Simulation summary

formula	symmetry	functional	remark	net moment [μB/atom]
LiIr intermetallic	R3m, rhombohedral	DFT (r2SCAN)	-	0.00
lithium technetium chloride (Li2TcCl6)	P-31m, trigonal	r²SCANh	-	0.00
cesium barium mercury fluoride (Cs2BaHg2F4)	C2/m, monoclinic	r²SCAN+rVV10	-	0.00
Rb2SrC2O6	R-3m, rhombohedral	DFT (r2SCAN)	-	0.00
NaGaH4	P31c	r²SCAN+rVV10	-	0.00
niobium diantimonide (NbSb2)	C2/m, monoclinic	vdW-DF3-opt2	-	0.00
common salt (NaCl)	P63/mmc, hexagonal	DFT (r2SCAN)	-	0.00
TlAsTe2	P2/c, monoclinic	DFT (r2SCAN)	-	0.00
rubidium aluminum chloride (RbAlCl4)	Fddd, orthorhombic	r²SCAN+rVV10	-	0.00
sodium cadmium phosphide (NaCdP)	Pnma, orthorhombic	DFT (r2SCAN)	-	0.00
Be(N3)Br	C2/c	r²SCAN+rVV10	-	0.00
KAg3Se2	C2/m	DFT (r2SCAN)	-	0.00
PdSeS	P-3m1, trigonal	r²SCAN+rVV10	-	0.00
CaIn2Sn intermetallic	P4/mmm, tetragonal	DFT (r2SCAN)	-	0.00
LiLuPd2 intermetallic	Fm-3m, cubic	DFT (PBEsol)	-	0.00
sodium calcium magnesium antimonide (Na2CaMgSb2)	Pmc21, orthorhombic	r²SCAN+rVV10	-	0.00
magnesium beryllium bromide (MgBe2Br6)	Pmm2, orthorhombic	rev-vdW-DF2	-	0.00
CsPd2P2	P4/mmm	DFT (r2SCAN)	-	0.00
HfGa intermetallic	Cmcm, orthorhombic	DFT (r2SCAN)	-	0.00
IrAsSe	P213, cubic	r²SCAN+rVV10	-	0.00
VKOF4	P21/c, monoclinic	r²SCAN+rVV10	-	0.00
LaNi2B2N	I4/mmm	DFT (r2SCAN)	-	0.00
promethium niobium oxide (PmNbO4)	C2/c, monoclinic	DFT (r2SCAN)	4f moments left out	0.00
strontium silver oxide (SrAgO2)	Cmcm, orthorhombic	r²SCAN+rVV10	-	0.00